Calculated properties

Q: What does r²SCAN ΔSCF on HSE06 geometries give for a Hf atom (bonded to 6 O at 1.92 to 2.41 Å; 2.5 Å from the defect's centre; 0.6 Å into the amorphous HfO2 from the interface) at an O vacancy with added NH (charge +6; 1.6 Å into the amorphous InGaZn4O7 from the interface) in a stack of amorphous HfO2/amorphous InGaZn4O7 heterostructure (remark: atoms' shifts narrowly missed their lab check; one small model of the interface; includes a wider rearrangement of the stack; an unsure alignment; atoms move off their sites; the passivant doesn't stay bonded at the defect; the frozen core made Hf's shifts 21% too large in test molecules)?
A: The core-level shift (CLS) of Hf 4f from its mean binding energy inside the pristine (defect-free) amorphous HfO2 is 0.40 eV.

Task: estimate the PBEsol ΔSCF on HSE06 geometries result for a Hf atom (bonded to 6 O at 1.91 to 2.20 Å; 6.0 Å from the defect's centre; 1.7 Å into the monoclinic HfO2 from the interface) at interstitial H (charge -1; 4.2 Å into the monoclinic HfO2 from the interface) in a stack of monoclinic-phase (001) HfO2 on top of a-SiO2 (remark: atoms' shifts narrowly missed their lab check; one small model of the interface; the frozen core made Hf's shifts 21% too large in test molecules).
Answer: Hf 4f CLS vs. the average BE in the defect-free m-HfO2 interior -0.43 eV, Hf 4f core-level shift in the initial-state approximation, referenced to the average over interior sites of defect-free m-HfO2 -0.61 eV and final-state (screening) contribution to the Hf 4f binding-energy shift with respect to the mean peak position inside the monoclinic HfO2 without the defect 0.18 eV

Task: estimate the HSE06 ΔSCF result for a Hf atom (bonded to 7 O at 2.05 to 2.63 Å; 3.5 Å from the defect's centre; 2.4 Å into the amorphous HfO2 from the interface) at an O vacancy (charge +2; 0.4 Å into the amorphous HfO2 from the interface) in a stack of amorphous HfO2/amorphous In3GaZn2O8 heterostructure (remark: atoms' shifts narrowly missed their lab check; one small model of the interface; includes a wider rearrangement of the stack; atoms move off their sites; the frozen core made Hf's shifts 21% too large in test molecules).
Answer: ΔBE (Hf 4f, same atom, with defect minus without) 0.48 eV

Q: What does r²SCAN ΔSCF give for Be on Hf's site in monoclinic HfO2 (P21/c) (charge 0, atom: Hf with 7 O at 2.03 to 2.27 Å and 1 Be at 2.78 Å, 2.8 Å from the defect) (remark: such values missed their lab check, which had only other elements; metastable, as the same atoms form a lower defect; the frozen core may make Hf's shifts 10 to 20% too large)?
A: The Hf 4f BE shift vs. pristine crystal is -0.04 eV, the initial-state component of the hafnium 4f XPS chemical shift, referenced to the defect-free host is -0.05 eV and the screening contribution to the Hf 4f binding-energy shift with respect to the pristine crystal is 0.01 eV.

Task: estimate the PBEsol ΔSCF on HSE06 geometries result for a Hf atom (bonded to 6 O at 2.02 to 2.16 Å; 2.3 Å from the defect's centre; 6.5 Å into the orthorhombic Hf0.5Zr0.5O2 from the interface) at an O vacancy (charge +2; 5.9 Å into the orthorhombic Hf0.5Zr0.5O2 from the interface) in a stack of orthorhombic Hf0.5Zr0.5O2(100)/amorphous SiO2 stack (remark: atoms' shifts narrowly missed their lab check; one small model of the interface; the alloy is an ordered stand-in; the frozen core made Hf's shifts 21% too large in test molecules).
Answer: Hf 4f core-level binding-energy shift relative to the mean line inside the defect-free orthorhombic Hf0.5Zr0.5O2 0.29 eV, initial-state part of the Hf 4f shift relative to the mean line inside the orthorhombic Hf0.5Zr0.5O2 without the defect 0.32 eV and final-state contribution to the Hf 4f core-level shift relative to the average line inside defect-free orthorhombic Hf0.5Zr0.5O2 -0.03 eV

Q: What does HSE06 ΔSCF give for a Hf atom (bonded to 5 O at 1.99 to 2.08 Å and 1 Cl at 2.73 Å; bonded to the added Cl; 2.5 Å into the amorphous HfO2 from the interface) at a Si dangling bond (backed by three Si) with added Cl (charge 0; at the interface) in a stack of Si(001)–HfO2 interface (remark: atoms' shifts narrowly missed their lab check; one small model of the interface; the frozen core made Hf's shifts 21% too large in test molecules)?
A: The ΔBE (Hf 4f, same atom, with defect minus without) is -0.24 eV.

Task: estimate the LAK ΔSCF on r²SCAN geometries result for a Hf atom (bonded to 6 O at 1.99 to 2.27 Å; 3.4 Å from the defect's centre; 3.5 Å into the monoclinic HfO2(010) from the electrode's outer plane) at La on Hf's site (2.8 Å into the monoclinic HfO2(010) from the electrode's outer plane) in a stack of TiN(001)/m-HfO2(010)/TiN(001) stack with 3.7 extra O atoms per nm² (remark: atoms' shifts narrowly missed their lab check; one small model of the interface; the shift's zero is unsure by a few tenths of an eV; the frozen core made Hf's shifts 21% too large in test molecules).
Answer: Hf 4f core-level binding-energy shift ΔE_B from the mean peak position 3 to 5.5 Å from the metal in monoclinic HfO2(010) with the defect absent -0.63 eV

Q: What does PBEsol ΔSCF on HSE06 geometries give for a Hf atom (bonded to 1 H at 1.90 Å and 5 O at 2.04 to 2.16 Å; bonded to the added H; 1.5 Å into the amorphous HfO2 from the interface) at an O vacancy with added H (charge +1; 0.5 Å into the amorphous HfO2 from the interface) in a stack of amorphous HfO2/amorphous Al2O3 heterostructure (remark: atoms' shifts narrowly missed their lab check; one small model of the interface; includes a wider rearrangement of the stack; atoms move off their sites; the frozen core made Hf's shifts 21% too large in test molecules)?
A: The core-level shift (CLS) of Hf 4f from its mean binding energy inside the pristine (defect-free) amorphous HfO2 is 0.05 eV, the initial-state contribution to the Hf 4f core-level shift relative to the mean line position inside defect-free amorphous HfO2 is 0.02 eV and the Hf 4f final-state shift, referenced to the mean peak position in the interior of the pristine amorphous HfO2 is 0.03 eV.

Q: What does PBEsol ΔSCF on HSE06+D3(BJ) geometries give for a Hf atom (bonded to 7 O at 2.01 to 2.73 Å; 2.5 Å from the defect's centre; 5.3 Å into the amorphous HfO2 from the interface) at an O vacancy (charge +2; 5.1 Å into the amorphous HfO2 from the interface) in a stack of amorphous HfO2/monolayer MoS2 stack (remark: atoms' shifts narrowly missed their lab check; one small model of the interface; includes a wider rearrangement of the stack; the frozen core made Hf's shifts 21% too large in test molecules)?
A: The core-level shift (CLS) of Hf 4f from its mean binding energy inside the pristine (defect-free) amorphous HfO2 is 0.48 eV, the initial-state contribution to the Hf 4f core-level shift relative to the mean line position inside defect-free amorphous HfO2 is 0.50 eV and the Hf 4f final-state shift, referenced to the mean peak position in the interior of the pristine amorphous HfO2 is -0.02 eV.

Task: estimate the LAK ΔSCF on r²SCAN geometries result for a Hf atom (bonded to 7 O at 2.08 to 2.22 Å; 1.9 Å from the defect's centre; 5.1 Å into the monoclinic HfO2(010) from the electrode's outer plane) at an O vacancy (4.1 Å into the monoclinic HfO2(010) from the electrode's outer plane) in a stack of m-HfO2(010) sandwiched by Pt(111) electrodes (remark: atoms' shifts narrowly missed their lab check; one small model of the interface; atoms move off their sites; the defect has rebonded away from its first site; the shift's zero is unsure by a few tenths of an eV; the frozen core made Hf's shifts 21% too large in test molecules).
Answer: Hf 4f core-level binding-energy shift ΔE_B from the mean peak position 3 to 5.5 Å from the metal in monoclinic HfO2(010) with the defect absent 0.36 eV